Simulation summary

SbNbTe4 (space group Pmn21), freestanding sheet, thickness 1 layer / PBE+D3(BJ) / density of states within about 0.2 eV of the Fermi energy 0.548 states/eV per atom
CoFe (space group C2/m), (100) face, slab thickness = 8.5 Å / PBE / density of states within about 0.2 eV of the Fermi energy 0.901 states/eV per atom / spin polarisation of the electronic states near the Fermi level -67.24 % / maximum site-projected spin moment 2.911 Bohr magnetons
In (space group R-3m), (10-11) face, slab thickness = 5.8 Å / PBE (remark: doubtful) / density of states within about 0.2 eV of the Fermi energy 0.669 states/eV per atom
VO2, (100) film, about 11 Å thick, with Se for the outermost O / r2SCAN / density of states within about 0.2 eV of the Fermi energy 0.361 states/eV per atom / spin polarisation of the electronic states near the Fermi level 86.73 % / maximum site-projected spin moment 1.406 Bohr magnetons
HfMoN2 (space group P-6m2), (11-20) face, slab thickness = 5.9 Å / PBE / density of states within about 0.2 eV of the Fermi energy 0.664 states/eV per atom
TiW (space group P21/m), (100) surface, 10.9 Å film / PBE / density of states within about 0.2 eV of the Fermi energy 1.278 states/eV per atom
FeSb2 (space group Pnnm), (001) face, slab thickness = 4.7 Å / PW91 (remark: doubtful) / density of states within about 0.2 eV of the Fermi energy 1.170 states/eV per atom
Cu2TlTe2 (space group I4/mmm) / LDA / density of states within about 0.2 eV of the Fermi energy 0.346 states/eV per atom
W2Mo (space group Fmmm), (001) face, slab thickness = 13.4 Å / LDA / density of states within about 0.2 eV of the Fermi energy 0.634 states/eV per atom
L10 NiCu (space group P4/mmm), (110) surface, 7.1 Å film / r2SCAN (remark: doubtful) / density of states within about 0.2 eV of the Fermi energy 1.226 states/eV per atom
AuCu3-type LaPb3 / WC / density of states within about 0.2 eV of the Fermi energy 0.700 states/eV per atom
HfCoNiSi2 (space group C2/m), (010) face, slab thickness = 5.5 Å / r2SCAN / density of states within about 0.2 eV of the Fermi energy 0.829 states/eV per atom
InAlNSb (space group R3m), (11-20) face, slab thickness = 5.9 Å / PBE+D3(BJ) (remark: doubtful) / density of states within about 0.2 eV of the Fermi energy 0.159 states/eV per atom
RuCoZnGe (space group F-43m) / PBE (remark: doubtful) / density of states within about 0.2 eV of the Fermi energy 0.397 states/eV per atom
HfTiS2Se2 (space group P2/m), freestanding sheet, 3-layer slab / LDA / density of states within about 0.2 eV of the Fermi energy 0.129 states/eV per atom
hcp Ni (space group P63/mmc), (0001) surface, 8.0 Å film / LDA / density of states within about 0.2 eV of the Fermi energy 1.983 states/eV per atom / spin polarisation of the electronic states near the Fermi level -81.41 % / maximum site-projected spin moment 0.633 Bohr magnetons